DFT (r2SCAN) gives the (131) facet of Sr₅CaO₆ (space group C2/m, no. 12) an adsorption energy of intact H₂ (r²SCAN) of -0.08 eV.
DFT (r2SCAN) gives the (102) facet of LaInO (space group P4/nmm, no. 129) an adsorption energy of intact H₂ (r²SCAN) of -0.08 eV.
DFT (r2SCAN) predicts that the (101) facet of Ti₄ON (space group I4₁md, no. 109) has an adsorption energy of intact H₂ (r²SCAN) of -0.32 eV.
DFT (r2SCAN) gives the (010) facet of Cu₂HgGeSeS₃ (space group Cm, no. 8) an adsorption energy of intact H₂ (r²SCAN) of -0.06 eV.
DFT (r2SCAN) predicts that the (010) surface of Cd3Se2S (space group Cc) has an adsorption energy of intact H₂ (r²SCAN) of -0.06 eV.
DFT (r2SCAN) predicts that the (041) facet of SrCd₄Ge₂ (space group Cmmm, no. 65) has an adsorption energy of intact H₂ (r²SCAN) of -0.10 eV.
DFT (r2SCAN) gives the (101) facet of CuZn₂AlS₄ (space group I-42m, no. 121) an adsorption energy of intact H₂ (r²SCAN) of -0.11 eV.
DFT (r2SCAN) predicts that the (102) facet of ordered Cd₀.₇₅Zn₀.₂₅S (space group I-42m, no. 121) has an adsorption energy of intact H₂ (r²SCAN) of -0.07 eV.
DFT (r2SCAN) predicts that the (101) facet of ordered Hg₀.₅Zn₀.₅O (space group C2/c, no. 15) has an adsorption energy of intact H₂ (r²SCAN) of -0.08 eV.
DFT (r2SCAN) gives the (010) facet of Zr₃AlO (space group Cmcm, no. 63) an adsorption energy of intact H₂ (r²SCAN) of -0.43 eV.
DFT (r2SCAN) predicts that the (001) facet of Ti₂ZnN (space group Cmcm, no. 63) has an adsorption energy of intact H₂ (r²SCAN) of -0.25 eV.
DFT (r2SCAN) predicts that the (10-1) surface of Nb11Ga4 (space group P2/m) has an adsorption energy of intact H₂ (r²SCAN) of -0.45 eV.
DFT (r2SCAN) gives the (10-10) facet of Gd₃CoAl₃Si₂ (space group P-62m, no. 189) an adsorption energy of intact H₂ (r²SCAN) of -0.26 eV.
DFT (r2SCAN) predicts that the (01-18) facet of Sc₄AsS₃ (space group R-3m, no. 166) has an adsorption energy of intact H₂ (r²SCAN) of -0.15 eV.
DFT (r2SCAN) gives the (001) facet of SrCaGe (space group Pnma, no. 62) an adsorption energy of intact H₂ (r²SCAN) of -0.07 eV.
DFT (r2SCAN) gives the (201) surface of Nb4O5 (space group P42/nmc) an adsorption energy of intact H₂ (r²SCAN) of -0.35 eV.